1. Ga5N3S3 (space group Pmm2): HSE06 (remark: doubtful: it includes the strain energy of another functional's geometry) formation energy from the elements -0.5 eV/atom
2. Tl2PtCl5Br (space group I4mm): r²SCAN formation energy from the elements -1.0 eV/atom